Computed values

r²SCAN run on Bi2NiO4 (space group P42/mbc) finished: formation energy = -1.22 eV per atom
HSE06 run on O4Sn3Sr (space group P-62c, hexagonal) finished: formation energy = -1.66 eV per atom
r2SCAN+rVV10 run on PdPtSb2Se2 (space group Pca2_1, orthorhombic) finished: formation energy = -0.42 eV per atom
r2SCAN+rVV10 run on I8In6Mg3SnTe6 (space group P3m1, trigonal) finished: formation energy = -0.74 eV per atom
HSE06 run on yttrium gallium garnet (Ga5O12Y3) finished: formation energy = -2.68 eV per atom
r²SCAN run on Ni8Cu3ZnGa2Ge5 (space group Amm2) finished: formation energy = -0.19 eV per atom
r²SCAN run on IrSiZr (space group Pnma, orthorhombic) finished: formation energy = -1.20 eV per atom
r²SCAN run on Nb4InB6S2 (space group P-6m2) finished: formation energy = -0.83 eV per atom
r2SCANh run on Li11AgZr4Nb4Te8O48 (space group P1) finished: formation energy = -2.10 eV per atom
r2SCAN+rVV10 run on KAg (space group Fm-3m) finished: formation energy = 0.29 eV per atom
r²SCAN run on CaTeO4 (space group Pbcn) finished: formation energy = -1.96 eV per atom
r2SCAN+rVV10 run on CsGe6Nb24Te24 (space group P-62m, hexagonal) finished: formation energy = -0.61 eV per atom
r2SCANh run on I-Cu2WS4 (space group I-42m) finished: formation energy = -0.56 eV per atom
r2SCAN+rVV10 run on Hf2O5SZr (space group P2_1/c, monoclinic) finished: formation energy = -3.49 eV per atom
PBEsol run on Os2Si2TeSe (space group P21) finished: formation energy = -0.21 eV per atom
r2SCAN+rVV10 run on CaCs2H5Na (space group I4mm, tetragonal) finished: formation energy = -0.35 eV per atom